| Crystal | Space group | Theory | Calculated bandgap [eV] |
|---|---|---|---|
| HfTi3Rh2 | P4mm | r²SCAN | 0.0 |
| Rb2U2ZrSe6 | C2/m | HSE | 0.4 |
| Rb2Cu(H2P2O7)2·2H2O | P-1 | r²SCAN+U | 2.8 |
| Rb3YU2S6 | C2/m | HSE | 0.7 |